{"formula": "Hf₀.₅Zr₀.₅O₂ (polar orthorhombic Pca2₁) doped with B on 12.5% of the cation sublattice and charge-balanced by vacancies on 3.12% of O sites", "case": "zero stress, one Hf₁₄Zr₁₄B₄O₆₂ SQS supercell, coherent switching path through the t-phase", "xc": "GGA-PBEsol", "remark": "not checked against measurements; the tetragonal structure is no minimum here, so the path may pass by others", "barrier height for polarization switching [meV per formula unit]": 98.4, "energy difference between the reversed and initial states at fixed dopant positions [meV per formula unit]": 12.6, "P_s along c (ΔP/2) [μC cm⁻²]": 41.0}
{"formula": "gas-phase dissociative electron attachment e⁻ + ZnMe(StBu) → Zn(StBu)⁻ + CH3", "xc": "B2GP-PLYP-D3(BJ)//ωB97X-D3(BJ)", "remark": "not checked against measurements", "E_th (thermochemical, 0 K) [eV]": 1.40}
{"formula": "a-SiO₂ with a surface OH coverage of 4.1 per nm²", "case": "reaction O-[C4H12NSi]* + Hf(OtBu)4 → O-Hf(OtBu)3* + [C4H12NSi]OtBu (Hf(OtBu)4 = tetrakis(tert-butoxo)hafnium) at a full inhibitor layer of bis(dimethylamino)dimethylsilane (bound by SiMe2(NMe2)2 + H* → SiC4H12N* + C2H7N; 2.1 per nm²), 1.45 nm² supercell", "xc": "r²SCAN+rVV10", "remark": "one patch of a glass that a learned potential made; the slab has a lower form", "QTAIM charge of the reacting Si atom at the transition state [e]": 3.08, "QTAIM charge of the reacting Hf atom at the transition state [e]": 2.65}
{"formula": "the aqueous cleavage of the Si-O bond of Si(OSiH3)(OH)2-OSiH3 (a cluster model of SiO2) by HF with H3PO4", "case": "3 further explicit waters, etchant at 1 mol/L, its parts already together, associative path", "xc": "B3LYP-D4/C-PCM", "remark": "this method missed its lab check", "G(top) − G(bottom) at 25 °C for the two points that set the ωB97M-V barrier [kJ mol⁻¹]": 60.4}
{"formula": "splitting of the silicon–hydrogen bond of Si(GeH₃)(OH)₂–H (a cluster mimicking SiGe) by the HF₂⁻ anion in water", "case": "3 additional explicit H₂O, etchant at 1 mol L⁻¹, associative reaction path", "xc": "LC-ωPBE-D3(BJ)/SMD//B3LYP-D4", "remark": "this method missed its lab check", "activation free energy at 25 °C (largest rise from the reactants or any earlier minimum) [kJ mol⁻¹]": 62.4, "decadic logarithm of the Eyring–Polanyi rate per bond in s⁻¹ at 25 °C with etchant at 1 mol dm⁻³": 1.9}
{"formula": "Si(100)-(2×1) slab fully H-capped at the dimers, one H per dimer atom", "case": "etch step (*Si)SiF3 + HCl(g) → *SiH + SiClF3(g) (HCl breaking the last Si-Si back bond; once the site has reacted with 2 HF), 1.18 nm² surface cell", "xc": "RPBE//r²SCAN+rVV10", "remark": "r2SCAN+rVV10 missed its lab check on barriers; a lower path may exist; other bonds change too", "intrinsic activation energy (relative to the adsorbed reactant) [eV]": 2.09, "energy of the transition state relative to the isolated reactants [eV]": 2.12, "energy barrier of the back reaction from the adsorbed products [eV]": 2.34}
{"formula": "O₃ on clean Ru(0001)", "case": "coverage 0.99 per nm², reacted: split into 3 × O (on Ru), 2 O-O bonds opened", "xc": "r²SCAN+rVV10", "net Bader charge of the original adsorbate species [e]": -2.65, "work function change upon adsorption [eV]": 0.23}
{"formula": "orthorhombic titanium silicide (TiSi₂)", "sg": "Fddd", "case": "freestanding (111) thin film (t = 1.98 nm), [101̄] transport at 300 K, thickness of 32 atomic layers, both outermost layers Si, each 0.28 Å from the subsurface Si layer as cut, lattice parameters ordered a < b < c", "xc": "RPBE on rescaled r²SCAN geometries", "remark": "not checked against measurements; partly reconstructed from the ideal cut", "ballistic conductance per unit width G/W [G₀/nm]": 10.9, "ballistic conductance normalised to cross-sectional area [×10¹⁵ S/m²]": 0.422, "(G_bal/A)/(G_bal/A)_bulk": 0.733, "conductivity ratio σ/σ_bulk assuming equal, constant relaxation times": 0.451}
{"formula": "vacancy-compensated, anion-doped Pca2₁ Hf₀.₅Zr₀.₅O₂ with N on 9.38% of anion sites and 4.69% of O sites empty", "case": "stress-free, Hf₁₆Zr₁₆O₅₅N₆ SQS supercell, one configuration", "xc": "GGA-PBEsol", "remark": "not checked against measurements; a more distorted form of the stress-free polar phase is lower", "lattice constant a [Å]": 5.206, "b-axis lattice parameter [Å]": 5.069, "lattice constant c [Å]": 5.074}
{"formula": "amorphous In-Ga-Zn oxide (In:Ga:Zn = 3:1:1)", "case": "O atom (neighbours Ga at 1.91 Å (which has 5 O), Zn at 1.98 Å (4 O), Zn at 2.06 Å (5 O), In at 2.08 Å (6 O); 3.38 Å from the defect) at an O vacancy (charge 0; the missing O was bonded to 2 In and 1 Zn; nearest metals In at 1.7 Å, Zn at 1.8 Å, In at 1.9 Å, In at 3.3 Å and Zn at 3.3 Å)", "xc": "r²SCAN ΔSCF", "remark": "not checked against measurements; a learned potential made the glass; it may ionize in a larger cell; includes a lasting rearrangement of the glass", "O 1s core-level shift (CLS) from the mean O binding energy in the pristine film [eV]": 0.48}
{"formula": "gas-phase dissociation SiMe2(OtBu) → SiMe2 + OtBu", "xc": "B2GP-PLYP-D3(BJ)//ωB97X-D3(BJ)", "remark": "not checked against measurements", "bond dissociation energy at 0 K [eV]": 3.91}
{"formula": "polar orthorhombic (Pca21) Hf0.5Zr0.5O2 with Ti on 6.25% of the cation sites", "case": "(001) film at +1% biaxial strain, one quasi-random Hf15Zr15Ti2O64 cell, uniform polarization reversal with the polar and spacer layers swapping roles", "xc": "GGA-PBEsol", "remark": "the same calculation in r2SCAN+rVV10 missed its lab check; real films switch at far lower fields", "intrinsic coercive field from the maximum slope of the switching path, forward [MV/cm]": 24.6, "intrinsic switching field from the maximum slope of the energy path, backward [MV/cm]": 24.4}